## InGa2AlAs4 (C2/m)
MACE-MPA-0 (machine-learned potential) results
remark: without LO-TO splitting
highest phonon wavenumber at q = 0 (without LO–TO splitting): 214 cm⁻¹

## monoclinic KAgCdS2 (P2/c)
PET-MAD-S 1.6+D3(BJ) (machine-learned potential) results
formation energy from the elements: -0.86 eV/atom

## rhombohedral ordered In0.5Al0.5P0.5As0.5 (R3m), -0.5% biaxial strain in the (0001) plane
PET-MAD-S 1.6 (machine-learned potential) results
atomic volume: 24.1 Å^3/atom

## orthorhombic ordered In0.4Ga0.6N (Imm2)
PBEsol results
effective mass of electrons: 0.07 mₑ

## orthorhombic HfNbNiSi3 (Amm2)
PBEsol results
near-Fermi-level density of states (DOS, window half-width ≈ 0.2 eV): 0.488 states/eV per atom
isotropic shear modulus μ (Hill approximation): 77.71 GPa
E_VRH: 199.7 GPa
isotropic Poisson ratio (VRH): 0.285
speed of sound (longitudinal, polycrystalline): 5.811 km s⁻¹
polycrystalline shear wave velocity: 3.188 km s⁻¹

## tetragonal V2Cu3Zn (P4/mmm)
optB88-vdW results
near-Fermi-level density of states (DOS, window half-width ≈ 0.2 eV): 0.888 states/eV per atom

## LaCuP (P63/mmc)
LDA results
remark: doubtful: the average over energy may be far from the value at the Fermi level itself, and can even change the other way
near-Fermi-level density of states (DOS, window half-width ≈ 0.2 eV): 0.786 states/eV per atom

## orthorhombic ordered Ga0.2Al0.8P0.2As0.8 (Imm2)
r2SCAN results
formation energy from the elements: -0.61 eV/atom

## rhombohedral NaYIn2Br6 (R3)
LDA (VWN) results
calculated energy gap: 3.26 eV

## Ta2GaC MAX phase (P63/mmc), -1.2% uniaxial strain along [1-100]
LDA results
calculated energy gap: 0.00 eV

## Fe5Ni (P4/mmm), -3% uniaxial strain along [001]
r2SCAN results
remark: not the ground state
near-Fermi-level density of states (DOS, window half-width ≈ 0.2 eV): 0.750 states/eV per atom
spin polarization around the Fermi energy: -64.20 %
largest local magnetic moment (spin contribution): 2.895 Bohr magnetons
E_strain: 5.419 meV/atom
uniaxial stress (tension positive): -4.248 GPa

## trigonal ScAg2InO4 (P-3m1)
DSH results
calculated min. direct gap: 3.926 eV

## tetragonal ordered CsBaAs0.5Sb0.5 (P4mm)
r2SCAN results
atomic volume: 49.5 Å^3/atom

## tetragonal BaMgGa (P4/nmm)
PBEsol results
lowest zone-center optical phonon frequency (negative if imaginary): 67.44 cm⁻¹
basal-plane ρe-ph at 300 K: 52.62 micro-ohm cm
c-axis electron-phonon resistivity at 300 K: 461.7 micro-ohm cm
total EPC strength λ: 0.689
mean free path of electrons at 300 K: 3.061 nm

## monoclinic Cd2HgSe3 (Cc)
PBEsol results
atomic volume: 28.4 Å^3/atom

## Rb2CrBr4 (I4/mmm)
PBEsol results
net magnetization: 0.57 Bohr magnetons per atom